First-principles data

| Crystal | Space group | Case | Method | Theoretical VBM–CBM gap [eV] |
|---|---|---|---|---|
| Ruddlesden-Popper Ba₂ZrO₄ | I4/mmm | +2.25% shear strain between [110] and [001] | TASK | 4.26 |
| trigonal SrLaPt₂Sb₂ | P3̄m1 | - | HSE12s | 0.00 |
| tetragonal ordered Ba₀.₇₅Ca₀.₂₅ | P4/mmm | on the lattice of Ba3Sr | r2SCAN-L | 0.00 |
| orthorhombic BAl₃P₃Sb | Pmm2 | - | DFT-r2SCAN | 0.00 |